Calculated properties

With HSE06, we obtain for K3Ta2AsS11 (Cc) (geometry: r2SCAN) a theoretical energy band gap of 2.78 eV. As measured, K3Ta2AsS11 (Cc) has an optical gap of 2.21 eV (powder, electronic absorption spectroscopy).
With an optimally tuned hybrid with spin-orbit coupling, we obtain for chalcopyrite ZnGeP2 (geometry: r2SCAN) a theoretical energy band gap of 1.89 eV. As measured, ZnGeP2 (I-42d) has a band gap of 2.1 eV (single crystal, 300 K).